{"formula": "InGaZnO4 quenched into the amorphous state at 270 K ps⁻¹", "case": "Ga atom (bonded to 4 O at 1.81 to 1.89 Å), defect-free, quenched sample 5", "xc": "r2SCAN", "remark": "such values missed their lab check; a learned potential made the glass", "⁷¹Ga C_Q [MHz]": -20.6, "quadrupole asymmetry parameter η": 0.63}